Computed values

PET-OMat-S (machine-learned potential) predicts that Pt3PdSi2Ge2 (Pm, No. 6) ((1,1) superlattice) has an ω_max(Γ) of the simulation cell of 356.3 1/cm.

PBE+D3(BJ) predicts that ordered W0.5Mo0.5SeS (P3m1, No. 156) ((2,2) superlattice) has an ω_max(Γ) of the simulation cell of 438.0 1/cm.

rigid-ion Morse (force field) predicts that ZrSnGeSiO8 (Pm) (1 + 1 superlattice) has an ω_max(Γ) of the simulation cell of 950.5 1/cm.

MACE-MPA-0 (machine-learned potential) predicts that As2FeGaO6 (R3m, No. 160) (remark: not the ground state) has an ω_max(Γ) of the simulation cell of 713.1 1/cm.

GGA-PBEsol predicts that anatase TiO2 (I41/amd) has an ω_max(Γ) of the simulation cell of 621.4 1/cm.

MACE-MPA-0 (machine-learned potential) gives K2SeBr3Cl3 (R3m, No. 160) ((1,1) superlattice) an ω_max(Γ) of the simulation cell of 243.2 1/cm.

MACE-MPA-0 (machine-learned potential) gives CoNiSSe (P3m1, No. 156) ((1,1) superlattice) an ω_max(Γ) of the simulation cell of 220.5 1/cm.

MACE-MPA-0 (machine-learned potential) predicts that TiWAl2Co2 (Imm2) (1 + 1 superlattice) has an ω_max(Γ) of the simulation cell of 475.2 1/cm.